Computed values

We ran r2SCAN on Hf$_3$InN$_4$ (Pm-3m, cubic) and found that its density of states within about 0.4 eV of the Fermi level is 0.257 states/eV per atom, its shear modulus (Hill average) is 125.6 GPa, its Young's modulus (Hill average) is 321.1 GPa, its highest zone-centre vibration of the computed cell is 483.5 cm⁻¹, its energy of mixing from HfN and InN in the Fm-3m structure is 137.6 meV/atom and its Poisson's ratio (Hill average) is 0.279.
We ran HSE06+D3(BJ) on As$_3$P (P-3m1, trigonal) and found that its density of states within about 0.4 eV of the Fermi level is 0.129 states/eV per atom, its highest zone-centre vibration of the computed cell is 390.3 cm⁻¹ and its energy of mixing from P and As in the P-3m1 structure is 18.83 meV/atom.
We ran r2SCAN on KHg2-type SrAl$_2$ and found that its density of states within about 0.4 eV of the Fermi level is 0.281 states/eV per atom and its resistivity times mean free path, ρλ (mean over directions) is 58.60 10⁻¹⁶ Ω m².
We ran r2SCAN+rVV10 on Ta2PtAl3 (P63/mmc) and found that its density of states within about 0.4 eV of the Fermi level is 0.354 states/eV per atom.
We ran GAM on ZrReSn$_2$S$_8$ (C2/m, monoclinic) and found that its density of states within about 0.4 eV of the Fermi level is 0.500 states/eV per atom.
When Ta$_4$NbW (Amm2, orthorhombic) is calculated with r2SCAN, the density of states within about 0.4 eV of the Fermi level is 1.100 states/eV per atom, the highest zone-centre vibration of the computed cell is 202.7 cm⁻¹ and the energy of mixing from Nb5W and Ta5W in the Cmmm structure is -2.262 meV/atom.
When HfMn$_2$Cu$_2$Zn (Imm2, orthorhombic) is calculated with HSE06, the density of states within about 0.4 eV of the Fermi level is 0.405 states/eV per atom and the highest zone-centre vibration of the computed cell is 346.8 cm⁻¹.
When Ag2InO4 (I41/a) is calculated with LDA, the density of states within about 0.4 eV of the Fermi level is 0.467 states/eV per atom.
When Ti$_3$Rh$_3$Ni$_2$B (P-62m, hexagonal) is calculated with LDA (VWN), the density of states within about 0.4 eV of the Fermi level is 0.536 states/eV per atom.
When Au$_3$Sn$_6$BiSb$_2$ (C2/m, monoclinic) (+1.5% uniaxial deformation along [001], cell otherwise fixed) is calculated with PBEsol, the density of states within about 0.4 eV of the Fermi level is 0.481 states/eV per atom.
When Ca2Pt3Cu (R-3m) is calculated with PBEsol, the density of states within about 0.4 eV of the Fermi level is 0.502 states/eV per atom.
When PtRuNi2Si2 (P4mm) is calculated with PBEsol+SOC, the density of states within about 0.4 eV of the Fermi level is 0.739 states/eV per atom.
We ran AM05 on SrMgAuGe2 (I-4m2) and found that its density of states within about 0.4 eV of the Fermi level is 0.233 states/eV per atom.
We ran r2SCAN on RuPtCuAl3 (I4/mmm) and found that its density of states within about 0.4 eV of the Fermi level is 0.228 states/eV per atom and its highest zone-centre vibration of the computed cell is 386.1 cm⁻¹.
We ran PBEsol on Ti8Mo2NiPt (I4/mmm) (-1.5% biaxial strain in the (100) plane) and found that its density of states within about 0.4 eV of the Fermi level is 1.263 states/eV per atom, its energy relative to the unstrained cell is 4.582 meV/atom and its mean in-plane stress, positive in tension is -3.208 GPa.
We ran r2SCAN on Hf$_2$TiRh$_9$ (P-3m1, trigonal) and found that its density of states within about 0.4 eV of the Fermi level is 0.842 states/eV per atom.